DFT results

Formula	Space group	System	Theory	Remark	Electron band mass [mₑ]	experiment
AlScIn$_{2}$N$_{4}$	Cm, no. 8	-	PBE	-	0.18	-
SiGe$_{3}$O$_{8}$	C2, no. 5	uniaxially strained by -1% along [010]	PBEsol	-	0.50	-
Sb$_{2}$WO$_{6}$	Aea2, no. 41	-	PBEsol	doubtful	1.35	-
GeSi$_{4}$C$_{5}$	R3m, no. 160	-	GFN1-xTB (tight binding)	-	0.48	-
CuLi$_{2}$ClBr$_{2}$	P3m1, no. 156	-	PBE	-	0.33	-
CdZn3SSe3	R3m	-1% uniaxial strain along [1-100]	LDA	-	0.10	-
molybdenum(IV) sulfide	-	atomically thin sheet, -1.2% equibiaxial in-plane strain	PBE	-	0.50	-
InScY$_{2}$N$_{4}$	Cccm, no. 66	-	PBE	-	0.31	-
Ti$_{2}$PbCaO$_{6}$	P4mm, no. 99	at 10 GPa	PBE	doubtful	0.65	-
rock-salt lead(II) selenide	-	biaxially strained by +1.6% in the (001) plane, cell otherwise fixed	r²SCAN	-	0.16	unstrained PbSe (NaCl type, Fm-3m): electron mass 0.3 m_e (300 K, density-of-states)
Cd3HgZn2Se6	Cm	on the lattice of Cd3HgZn2S6	LAK	-	0.14	-
spinel CdCr2S4	Fd-3m	+2.25% biaxial strain in the (001) plane	r²SCAN	-	0.30	-
ZnCd$_{3}$Se$_{4}$	Pm, no. 6	-	PBEsol+D3(BJ)	-	0.06	-
antimony tritelluride	-	atomically thin sheet	PBEsol	-	0.09	-
MgZn2O3	Cmc21	-1.5% biaxial strain in the (001) plane	LDA	-	0.24	-
Hf3TiO8	I-42m	+2.4% uniaxial strain along [110]	GLLB-SC	doubtful	3.47	-
CuLaAsCl	R3m, no. 160	-	PBE	-	1.19	-
WSTe	R3m, no. 160	at 2 GPa	LDA	-	0.40	-
indium sesquioxide	C2/m, no. 12	biaxially strained by +2% in the (100) plane, cell otherwise fixed	r2SCAN+D4	-	0.17	unstrained In2O3 (cubic, Ia-3): electron mass 0.3 m_e
ZnCdSiO$_{4}$	Imma, no. 74	-	PBE	-	0.28	-
HfGeSiO$_{6}$	P2, no. 3	-	rSCAN	-	0.61	-
ZnLu$_{2}$S$_{4}$	Fd-3m, no. 227	-	PBEsol	-	0.21	-
CuZn2ScSe4	I-42m	-	PBE	-	0.29	-
Y2Sc2GaN5	R3m	-	PBEsol	-	0.27	-
SrCaC2O6	Pmc21	+2.25% biaxial strain in the (001) plane, other dimensions held	LDA	-	1.02	-
Al$_{3}$Ga$_{5}$N$_{8}$	P3m1, no. 156	-	PBEsol	-	0.23	-
MgGeO$_{2}$	P4mm, no. 99	-	revTPSS	-	0.56	-
Zr$_{3}$HfO$_{8}$	C2/c, no. 15	-	PBE	-	0.85	-
α-cesium antimony chloride	P321, no. 150	-	PBEsol	-	0.86	-
ferruccite (sodium fluoborate)	-	shear strain of +3.6% between the [010] and [001] directions	LDA	-	0.61	-
MoCu$_{2}$Na$_{2}$O$_{6}$	C2, no. 5	-	PBEsol	doubtful	5.36	-
MoWS$_{2}$Se$_{2}$	Cm, no. 8	uniaxially strained by +2.4% along [001]	rVV10	doubtful	0.63	-